Compound  Case  Theory  Remark  Result
W(110) with a (2×1) array of threefold-coordinated O adatoms at a coverage of 0.5 ML  reaction Ru(EtCp)2 → C14H17Ru* + H* (by C-H scission, on the surface's metal atoms; Ru(EtCp)2 = bis(ethylcyclopentadienyl)ruthenium) at a full inhibitor layer of aniline (bound by aniline → C6H6N* + ½ H2; 3.5 per nm²), less one molecule per cell,, in-plane cell area 1.70 nm², pressure of the gas 10 Pa  transition-state theory on optB88-vdW//r2SCAN+rVV10  not checked against measurements; with estimated vibrations  Arrhenius activation energy of the surface reaction starting from the adsorbed state at 250 °C 1.32 eV; log10 of the forward rate constant from the adsorbed state (s⁻¹) at 250 °C 0.8; log10 of the rate constant of the reverse reaction in s⁻¹ at 250 °C 4.3; base-10 logarithm of the reactive sticking coefficient, 250 °C -5.2
a-HfO₂ with an OH site density of 6.7 sites/nm²  reaction O-H* + Y(MeCp)3 → O-Y(MeCp)2* + MeCpH (Y(MeCp)3 = tris(methylcyclopentadienyl)yttrium), in-plane cell area 1.19 nm², pressure of the gas 10 Pa  transition-state theory on ωB97M-V//r2SCAN+rVV10  r2SCAN+rVV10 missed its lab check on sticking probabilities; a lower path may exist; crowded by its periodic images; one patch of a glass that a learned potential made  Arrhenius activation energy of the surface reaction starting from the adsorbed state at 250 °C 0.80 eV; log10 of the forward rate constant from the adsorbed state (s⁻¹) at 250 °C 4.9
pristine (100) surface of TiN  reaction [C4H9S]* + WF6 → F* + [C4H9S]WF5 at a full inhibitor layer of butanethiol (bound by BuSH → C4H9S* + ½ H2; 5.6 per nm²), less one molecule per cell,, in-plane cell area 1.78 nm², pressure of the gas 10 Pa  transition-state theory on r2SCAN+rVV10  not checked against measurements; from a constrained structure, not a true saddle; the reference layer relaxed to a lower form; the top may be a constrained point on the way into the layer; with estimated vibrations  Arrhenius activation energy of the surface reaction starting from the adsorbed state at 400 °C 0.62 eV; log10 of the forward rate constant from the adsorbed state (s⁻¹) at 400 °C 6.2; base-10 logarithm of the reactive sticking coefficient, 400 °C -5.8
a-SiO₂ with an OH site density of 4.1 sites/nm²  reaction [C4H10O2Si]H* + Ru(EtCp)2 → [C4H10O2Si]Ru(EtCp)* + EtCpH (Ru(EtCp)2 = bis(ethylcyclopentadienyl)ruthenium) at a full inhibitor layer of butyltrihydroxysilane (bound by Si(nBu)(OH)3 + H* → SiC4H11O2* + H2O; 2.8 per nm²), less one molecule per cell,, in-plane cell area 1.45 nm², pressure of the gas 10 Pa  transition-state theory on ωB97M-V//r2SCAN+rVV10  not checked against measurements; an unconfirmed saddle; one patch of a glass that a learned potential made; the slab has a lower form; with estimated vibrations  Arrhenius activation energy of the surface reaction starting from the adsorbed state at 250 °C 2.37 eV; log10 of the rate constant of the reverse reaction in s⁻¹ at 250 °C 3.8; base-10 logarithm of the reactive sticking coefficient, 250 °C -20.1